Calculated properties

Compound, Space group, Case, Functional, Remark, Result
polar orthorhombic (Pca21) Hf0.5Zr0.5O2 with Ge on 6.25% of the cation sites, -, "stress-free, one quasi-random Hf15Zr15Ge2O64 cell, lowest unconstrained path found for polarization reversal in 32 formula units", r2SCAN+rVV10, the saddle is unconfirmed, cell volume per cation at the saddle point 33.48 Å^3; computed energy band gap (at the transition state) 4.60 eV
gaseous SnF4(py)⁻, -, "doublet, anion of: tetrafluoro(pyridine)tin", ωB97X-D3(BJ), -, Hirshfeld partial charge on tin 0.45 e; Hirshfeld q_min(F) -0.38 e; Hirshfeld charge of the most positive fluorine atom -0.36 e; Hirshfeld charge on the pyridine ligand 0.04 e; Sn Hirshfeld spin population 0.59; minimum F atomic spin population (Hirshfeld) 0.01
"tBuCOOH adsorbed on diamond(100)-(2×1), with one H on each dimer atom", -, associative (non-dissociative) adsorption at 0.99 nm⁻², ωB97M-V//r2SCAN+rVV10, not checked against measurements, ΔE_ads (negative means binding) -0.51 eV
amorphous 4:1:1 indium-gallium-zinc oxide, -, "O vacancy (charge +1; the missing O was bonded to 2 In and 1 Ga; nearest metals In at 1.5 Å, Ga at 2.6 Å, In at 2.7 Å, Zn at 3.2 Å and In at 4.7 Å)", HSE06 on r2SCAN geometries, not checked against measurements; a learned potential made the glass; this form is never the stable one in HSE06, "second-moment width √M2 of the full In, Ga and H ESR hyperfine envelope 662.0 mT; square root of the second central moment of the full EPR spectrum due to In, Ga and H hyperfine interactions without the nucleus contributing most 8.6 mT; fractional spin participation ratio in a supercell of approximately 170 atoms 0.019"
the gas-phase reaction HN(CH3)2 + SiF(OSiH3)3 → HF + Si(OSiH3)3(N(CH3)2), -, second reactant: a molecular model of a fluoride; surface modeled: silica, PBE0-D3(BJ)//ωB97X-D3(BJ), not checked against measurements, H(products) − H(reactants) at 298 K 73.6 kJ/mol
metallic rhodium (Rh), Fm-3m, "free-standing (100) slab, 1.14 nm thick,, thickness: 6 atomic layers, adsorbate: F (ordered, top side only), coverage: 6.9 atoms/nm²", r2SCAN, not checked against measurements, "energy of adsorption per fluorine atom from 1/2 F2, negative when bound, neglecting zero-point vibrations -3.02 eV"
amorphous 2:1:2 indium-gallium-zinc oxide, -, "O atom (neighbours Ga at 1.80 Å (which has 4 O), In at 2.11 Å (5 O), In at 2.17 Å (5 O); 1.6 Å from the defect) at an O vacancy (charge +2; the missing O was bonded to 2 In, 1 Ga and 1 Zn; nearest metals Zn at 2.0 Å, Ga at 2.4 Å, In at 2.4 Å, In at 2.4 Å and Zn at 3.2 Å), 1 eV smearing, energy calibration from the experimental ZnO peak position", r2SCAN with a full core hole, not checked against measurements; a learned potential made the glass; includes a lasting rearrangement of the glass, O K-edge absorption cross section at the 1st of 4 peaks 1.12 Mb; cross section at the 2nd of 4 maxima in the O K-edge NEXAFS 0.88 Mb; absolute height of the 3rd of 4 oxygen K-edge absorption peaks 0.49 Mb; σ_abs at the 4th of 4 O K-edge maxima 0.58 Mb
MoF6 on clean β-Mo2N(001), -, associative (non-dissociative) adsorption at 0.69 nm⁻², r2SCAN+rVV10, "partly dissociated, with a bond stretched by over 18%; the surface is metastable, as it has a lower form", "surface deformation energy 0.68 eV; adsorbate contribution to the deformation energy 5.25 eV; interaction term of the adsorption energy, with adsorbate and surface in their deformed geometries -10.51 eV; nonlocal correlation contribution to the adsorption energy (dispersion) -0.57 eV"
anatase (titania), -, "Y substitutional on Ti, charge +1, spin 1, about D2d symmetry, nucleus: Ti with 6 O at 1.83 to 2.14 Å, 2.14 Å from the atom with the most spin, mean of 4 alike", HSE06, "a lower, rearranged state exists", smallest-magnitude principal value of the ⁴⁷Ti hyperfine tensor 1.18 MHz; ⁴⁷Ti principal hyperfine coupling constant (intermediate in magnitude) 1.41 MHz; ⁴⁷Ti principal hyperfine coupling constant (largest in magnitude) 1.49 MHz; core correction A1c to the isotropic ⁴⁷Ti HFCC -0.47 MHz
clean copper (111) surface, -, "reaction [C2F3O2]* + HfCl4 → Cl* + [C2F3O2]HfCl3* at a full inhibitor layer of CF3COOH (bound by CF3COOH → C2O2F3* + ½ H2; 6.1 per nm²), less one molecule per cell,, 1.48 nm² supercell", optB88-vdW//r2SCAN+rVV10, not checked against measurements; the top may be a constrained point on the way into the layer, ETS relative to the separated reactants -0.28 eV
gas-phase reaction Si(nPr)F3 → SiHF3 + propene, -, -, PBE0-D3(BJ), not checked against measurements, "single-step enthalpy barrier at 298 K 320.2 kJ/mol; ΔS^‡ for one step at 298 K, 1 bar -5 J/(mol K)"
neutral Ir atom interacting with a second neutral Ir atom in vacuum, -, "ΔE = E_pair − ΣE_atom, lowest electronic state identified", scalar-relativistic LDA, not checked against measurements, energy relative to the separated atoms at R = 1 Å 303.3 eV